Simulation summary

## α-alumina, (Zn$_{Al}$–N$_{O}$) defect complex, charge +1, spin 1/2, about C1 symmetry, nucleus: Al with 6 O at 1.83 to 1.99 Å, 2.87 Å from the atom with the most spin
HSE06 results
remark: this charge is never the stable one; the isotropic part lacks core polarization
isotropic hyperfine parameter a for ²⁷Al: 14.2 MHz
axial part b of the aluminum-27 hyperfine interaction (A∥ = A$_{iso}$ + 2b): 2.10 MHz

## wurtzite aluminum nitride, (Zn$_{Al}$–Si$_{Al}$) defect complex, charge-state-specific ground-state geometry
HSE06 results
remark: not checked against measurements
thermodynamic transition level ε(+1/0) relative to the valence band maximum at a hydrostatic volumetric strain of -1.5%: 0.433 eV
thermodynamic transition level ε(+1/0) relative to the valence band maximum at a hydrostatic volumetric strain of +1.5%: 0.446 eV
thermodynamic transition level ε(+1/0) relative to the valence band maximum under -2% biaxial strain in the (001) plane: 0.480 eV
thermodynamic transition level ε(+1/0) relative to the valence band maximum under +2% biaxial strain in the (001) plane: 0.368 eV
defect level E(+1/0) − E$_v$ in the most stable orientation, uniaxially stressed along [100] to -1% strain: 0.452 eV
defect level E(+1/0) − E$_v$ in the most stable orientation, uniaxially stressed along [100] to +1% strain: 0.423 eV

## amorphous In2O3, In atom (bonded to 6 O; 3.38 Å from the defect) at interstitial H (charge -1; as a hydroxyl; nearest metals In at 2.3 Å, In at 2.6 Å, In at 2.7 Å, In at 2.9 Å and In at 3.0 Å)
HSE06 on r2SCAN geometries results
remark: such values missed their lab check, which had only other elements; a learned potential made the glass; metals trap two of the electrons, and in HSE06 such forms are almost never as stable as charge +1; includes a lasting rearrangement of the glass
QCC C_Q for In-115: 157 MHz

## cubic nickel monoaluminide [Pm$\bar{3}$m], Cd diffusion by exchange with a vacancy, substitutional on the Al site, paired with V_Al
RPBE on r2SCAN geometries results
remark: not checked against measurements; in the lowest pair an atom of Ni has filled the Al vacancy and left its own site empty
binding energy of the solute–vacancy pair (positive values mean binding): 0.28 eV

## amorphous InZnO_x (In/Zn = 5/1), In atom (bonded to 5 O; 3.24 Å from the defect) at an O vacancy holding two H (charge +2; as one H on metal and a hydroxyl; the missing O was bonded to 2 In and 1 Zn; nearest metals Zn at 1.9 Å, In at 2.3 Å, In at 2.5 Å, Zn at 2.7 Å and In at 3.4 Å)
r2SCAN results
remark: not checked against measurements; a learned potential made the glass; without the cell's charged background, about 0.2 eV higher per unit of positive charge; with the core hole its sign may differ
In 1s BE shift (initial state only) vs. mean In BE of the defect-free film: 0.33 eV
initial-state In 1s core-level binding energy shift relative to the same atom in the defect-free structure: -0.03 eV

## rock salt GaN with Be on 4.17% of the cation sites and Zr on 4.17% of the cation sites, stress-free, one quasi-random Ga44Be2Zr2N48 cell
LDA results
remark: not checked against measurements
unit-cell parameter a: 4.203 Å

## Be-substituted wurtzite ZnO (25% cation-site substitution), (0001) film, in-plane biaxial strain -2%, a single quasi-random Zn$_{36}$Be$_{12}$O$_{48}$ configuration
r2SCAN results
remark: the same calculation in HSE06 missed its lab check
calculated bandgap (counting any defect levels): 2.10 eV

## CH$_2$OH on CO/Mo(321) at a precoverage of 9.0 CO/nm², surface cell area 1.11 nm²
rev-vdW-DF2 results
remark: the layer rearranges into a higher form than its reference, and a lower one may exist; the layer has a lower arrangement that the search missed; the search may have missed a lower arrangement of the layer
closest C(ads)–Mo(surf) contact: 2.34 Å
closest O(ads)–Mo(surf) contact: 2.18 Å
longest intra-adsorbate C-H bond length: 1.12 Å
d_C–O of the adsorbed species: 1.46 Å
d_O–H of the adsorbed species: 0.99 Å

## LaF$_3$ (0001), ligand transfer F* + SiHCl3 → Cl* + SiHFCl2, which hands Cl to a top La atom (originally bonded to 9 F), 1.33 nm² surface cell
r2SCAN+rVV10 results
remark: not checked against measurements
E(most strongly bound state found) − E(separated reactants): -1.37 eV

## bare RuO2(110), ordered monolayer of the phosphonic acid C18H39O3P (R-PO(OH)2 → RPO3H* + H*, R = octadecyl, H* on a surface anion)
rev-vdW-DF2 results
remark: not checked against measurements; r2SCAN+rVV10's magnetism here may be an artefact; a small difference, which magnifies errors; at one density or more, a proton has passed between the heads, so the equation gives their average form; at one density or more, without spin, though the layer may be magnetic
differential reaction energy per molecule from 2.55 to 3.40 molecules/nm² (negative = favorable): -2.9 eV

## subsurface interstitial N under the Si-terminated C49-TiSi2(021) surface, axes a < c < b, the most weakly bound atom of an adsorbed layer of 4.9 N atoms/nm² (4 per cell), with the others left on the surface, most stable site up to 2.37 Å deep
rev-vdW-DF2 results
remark: the real surface would probably be partly covered by its own adatoms
ν$_{min}$(N) (lowest of 3 modes, fixed host): 345 cm⁻¹
intermediate frequency among the three frozen-host vibrational modes of the nitrogen atom: 380 cm⁻¹
frozen-host frequency of the hardest of the three vibrational modes of the nitrogen atom: 627 cm⁻¹

## clean (110) surface of tungsten, surface W atom (bonded to 10 W, and to N of the adsorbate; 0.1 Å above the adsorbate-free surface's top heavy atom) beside intact adsorbed NEt3, θ = 0.88 nm⁻²
PBEsol ΔSCF on r2SCAN+rVV10 geometries results
remark: its lab check passed, but had no case like this
W 4f7/2 binding energy (referenced to the Fermi level, calibrated to one measured line): 31.30 eV
W 4f7/2 BE shift from the substrate signal: -0.09 eV

## Ga$_2$O$_3$ with an amorphous structure, O atom (bonded to 3 Ga; 2.63 Å from the defect) at interstitial H (charge -1; as H on metal; nearest metals Ga at 1.5 Å, Ga at 2.5 Å, Ga at 2.8 Å, Ga at 3.0 Å and Ga at 3.2 Å)
LAK on r2SCAN geometries results
remark: such values missed their lab check; a learned potential made the glass; usually not the lowest form at this charge; includes a lasting rearrangement of the glass
electric quadrupole coupling constant C_Q of the O-17 nucleus: 3.26 MHz

## amorphous Ti$_{42}$Si$_8$N$_{50}$ with one Ti atom replaced by In, mean value over the sites sampled
PBEsol on r2SCAN geometries results
remark: not checked against measurements; a learned potential made the glass; some hops differ from the host atom's; sites were chosen for an easy hop of the host's atom
vacancy binding energy, E$_b$, with a neighbouring Ti vacancy (positive if attractive): 0.37 eV

## non-crystalline In–Ga–Zn oxide with [In]:[Ga]:[Zn] = 3:2:1, O atom (neighbours Ga at 1.86 Å (which has 4 O), Ga at 1.94 Å (5 O), Zn at 2.05 Å (5 O), In at 2.36 Å (6 O); 2.26 Å from the defect) at an O vacancy (charge +2; the missing O was bonded to 1 In, 2 Ga and 1 Zn; nearest metals In at 2.3 Å, Ga at 2.3 Å, Ga at 2.4 Å, Zn at 2.9 Å and Ga at 3.0 Å), broadening width 1 eV, energies corrected to reproduce the experimental peak in ZnO
LAK with a full core hole on r2SCAN geometries results
remark: not checked against measurements; a learned potential made the glass
O K-edge XANES peak height (absolute cross section, peak 1 of 3): 1.10 Mb
O K-edge absorption cross section at the 2nd of 3 peaks: 0.77 Mb
oxygen K-edge X-ray absorption cross section at peak 3 of 3: 0.76 Mb

## C$_2$H$_2$* → CHC* + H* on Ir(100)
harmonic transition-state theory on optB88-vdW//rev-vdW-DF2 results
remark: the same calculation in rev-vdW-DF2 missed its lab check on barriers
log10 k$_{fwd}$ (s⁻¹) at 200 °C: 3.9
log10 k$_{fwd}$ (s⁻¹) at 300 °C: 5.6
log10 k$_{fwd}$ (s⁻¹) at 400 °C: 6.8
log10 of the backward rate constant in site⁻¹ s⁻¹ at 300 °C and unit coverages: 6.5
log10 of the reactive sticking coefficient at 300 °C: 0.0

## rhombohedral LaAlO3 [R-3c], Ti on La's site, in the growth that favours it most, with chemical potentials relative to the elements of -0.99 eV for Ti and -2.83 eV for La
r2SCAN with HSE06 band edges results
remark: not checked against measurements
defect formation energy of the +1 charge state for E$_F$ at the valence band edge: -0.54 eV
defect formation energy of the 0 charge state for E$_F$ at the valence band edge: 2.16 eV
defect formation energy of the -1 charge state for E$_F$ at the valence band edge: 6.14 eV
ΔH$_f$ (E$_F$ = E$_{VBM}$ + E$_g$/2): 2.12 eV

## one F atom on free-standing monolayer 1H-MoS2 with O in place of one S of the upper face
HSE06-D3(BJ) on r2SCAN+rVV10 geometries results
remark: r2SCAN+rVV10 missed the one such barrier measured; partly strain, at r2SCAN+rVV10's lattice constant
relative energy of the penetration transition state, pristine-sheet adatom reference: 3.28 eV

## amorphous InZnO_x (In/Zn = 1/5), O atom (bonded to 1 In and 3 Zn at 1.97 to 2.18 Å) (the higher in coupling of 2 such), defect-free quenched configuration #3
r2SCAN results
remark: such values missed their lab check; a learned potential made the glass
electric quadrupole coupling constant C_Q of the O-17 nucleus: 1.66 MHz
η$_Q$: 0.37

## cleavage of the Si–Ge bond by aqueous OH⁻ in the Si(OH)$_2$F-GeH$_3$ cluster model of SiGe, associative attack at 1 molar etchant, with 3 more water molecules included explicitly
r2SCAN-D4/SMD//B3LYP-D4 results
remark: this method missed its lab check; the change with temperature is unreliable; ωB97M-V's barriers for Ge and SiGe are far above those from measured etch rates
log10 of the pseudo-first-order Eyring rate constant per bond in s⁻¹ at 80 °C and 1 mol/L etchant: 5.4

## amorphous Ta$_{50}$N$_{32}$O$_{18}$ with one Ta atom replaced by P, mean value over the sites sampled
PBEsol on r2SCAN geometries results
remark: not checked against measurements; a learned potential made the glass; other atoms move most in some hops; only 2 sites gave a value; sites were chosen for an easy hop of the host's atom
jump barrier into an adjacent tantalum vacancy: 2.04 eV

## reaction CH$_3$* → CH$_2$* + H* on Al/Ir-terminated IrAl(110) with 7.8 CH$_3$ per nm² preadsorbed, surface cell area 1.02 nm²
rev-vdW-DF2 results
remark: not checked against measurements
reaction energy with each species adsorbed separately: -0.28 eV

## ordered Hf$_{0.5}$Zr$_{0.5}$O$_2$ [Pc], (W$_{Hf}$–F$_{O}$) defect complex, polar orthorhombic phase, Hf and Zr in alternate (001) planes, charge 0, spin 3/2, on the O site with 2 Hf and 1 Zr at a mean 2.11 Å, about C1 symmetry, nucleus: W with 5 O at 2.04 to 2.16 Å and 1 F at 2.20 Å, part of the defect and with the most spin
PBEsol on HSE06 geometries results
remark: transition-metal guests' couplings missed their lab check; the orbital term is left out, and may be large; the isotropic part lacks core polarization
b(¹⁸³W) (hyperfine tensor with A∥ = a + 2b): 3.00 MHz

## cleavage of the Si–N bond by aqueous HF$_2$⁻ in the SiF$_3$-N(CH$_3$)$_2$ cluster model of SiCN, associative attack at 1 molar etchant, with 3 more water molecules included explicitly
ωB97M-V/C-PCM//B3LYP-D4 results
remark: this method missed its lab check
Gibbs free energy of the third intermediate (adduct) relative to the separated reactants at 25 °C: -103.9 kJ/mol
ΔG(isolated reactants → Si–N cleavage TS4) at 25 °C: -53.1 kJ/mol
free energy of the product complex with respect to the isolated reactants at 25 °C: -121.1 kJ/mol

## Mg-substituted wurtzite ZnS (16.7% cation-site substitution), single-domain, fully relaxed Zn$_{40}$Mg$_8$S$_{48}$ supercell, one special quasi-random structure
r2SCAN results
remark: not checked against measurements
e$_{33}$: 0.25 C m⁻²
e$_{31}$: -0.17 C m⁻²
e$_{15}$: -0.13 C m⁻²
effective piezoelectric stress coefficient e$_{31}$,f of a clamped film: -0.25 C m⁻²

## β-PbF$_2$ (111) surface, ligand transfer F* + SiCl2(CH3)2 → Cl* + SiFCl(CH3)2, which hands Cl to a top Pb atom (originally bonded to 7 F), 1.35 nm² surface cell
r2SCAN+rVV10 results
ZPE correction to the activation energy (from the start of the reaction path): 0.01 eV
zero-point vibrational energy correction to the TS energy, with separated reactants as the zero of energy: 0.03 eV
change in zero-point energy on adsorption, before reaction: 0.05 eV

## amorphous InGaO_x (In/Ga = 1/2), In atom (bonded to 5 O; 3.67 Å from the defect) at an O vacancy (charge +2; the missing O was bonded to 1 In and 2 Ga; nearest metals Ga at 2.1 Å, Ga at 2.2 Å, In at 2.9 Å, In at 3.3 Å and Ga at 3.4 Å)
r2SCAN results
remark: such values missed their lab check, which had only other elements; a learned potential made the glass
QCC C_Q for In-115: 314 MHz
η$_Q$: 0.57

## P63mc GaN containing 1.2×10²¹ cm⁻³ of Zr_Ga substitutional defects (2.78% of Ga sites), periodic dopants in the neutral charge state, lattice vectors of the r2SCAN-relaxed undoped host, spin-orbit effects omitted
r2SCAN results
remark: not checked against measurements
center of the conduction-band Zr d level relative to the valence band edge: 4.26 eV
bottom of the Zr d level in the conduction band, measured from the valence band maximum: 3.96 eV
top of the Zr d states in the conduction band, measured from the valence band maximum: 4.93 eV
fractional occupation of the Zr d level in the conduction band: 0.0 %
Zr character of the Zr d level in the conduction band: 55 %

## bare monoclinic HfO2(-111), surface Hf atom (bonded to 6 O, and to S of the adsorbate; 1.1 Å below the adsorbate-free surface's top heavy atom) beside intact adsorbed MeSH, coverage 0.76 per nm²
HSE06 ΔSCF on r2SCAN+rVV10 geometries results
remark: its lab check passed, but had no case like this; at best metastable, as a reacted form is lower; less sure for a transition metal in a compound
Hf 4f7/2 BE shift from the substrate signal: 0.18 eV

## Mg_Al defect near the interface between amorphous Al$_2$O$_3$ and the amorphous InGaZnO$_4$ beneath it, z = 0.5 Å into a-Al$_2$O$_3$ (z = 0 at interface 2), bonding neighbors: 4 O
HSE06 results
remark: one site in one model; a metastable level; not converged with the cell's size; this method missed its lab check
(0/-1) charge transition level above the VBM of amorphous InGaZnO$_4$: 1.15 eV
(0/-1) charge transition level below the CBM of amorphous InGaZnO$_4$: 1.47 eV
(0/-1) charge transition level above the VBM of amorphous Al$_2$O$_3$: 1.01 eV
(0/-1) charge transition level below the CBM of amorphous Al$_2$O$_3$: 4.43 eV

## bare WC(0001), ending in W, ordered monolayer of the phosphonic acid C10H6F17O3P (R-PO(OH)2 → RPO3H* + ½ H2, R = 1H,1H,2H,2H-perfluorodecyl), packing density 2.73 molecules/nm², 1 per supercell
optB88-vdW on rev-vdW-DF2 geometries results
remark: this kind of calculation missed its lab check; such changes were mostly too negative; noisy by about 0.05 eV
overlayer-induced change in work function ΔW: -0.54 eV

## lone strontium adatom on suspended monolayer 1H-MoSe$_2$ with one Mo vacancy and its entire first Se coordination shell of six atoms also vacant
HSE06+rVV10 on r2SCAN+rVV10 geometries results
remark: the same calculation in r2SCAN+rVV10 missed its lab check; the empty opening is metastable
E$_{sheet}$ + E$_{free}$ atom − E$_{sheet}$+atom at the most stable site: 5.31 eV
relative energy of the permeation transition state (reference: isolated atom): -4.99 eV
energy relative to an adatom on the pristine sheet at its deepest site: -4.00 eV
energy at the through-sheet saddle point with respect to an adatom on the defect-free sheet: -3.69 eV